Computed values

r2SCAN meta-GGA predicts that orthorhombic ScCm2TaO7 in Imma has an E_f of -3.5 eV/atom. r2SCAN meta-GGA predicts that TmAgSn in P63mc has a mean Bader charge on thulium atoms of 1.58 e, a mean Bader charge on silver atoms of -0.80 e and a mean Bader charge on tin atoms of -0.78 e. r²SCAN + spin-orbit coupling gives monoclinic AgS2 in C2/m a VB spin splitting of 0.00 meV, a coefficient α of the SOC-induced valence-band spin splitting of 0.00 eV Å, a spin-orbit-induced spin splitting in the conduction band of 0.00 meV and a CB spin-splitting coefficient α of 0.00 eV Å. r2SCAN meta-GGA predicts that tetragonal GaInPt2Ba in P4/nmm has an E_f of -0.9 eV/atom.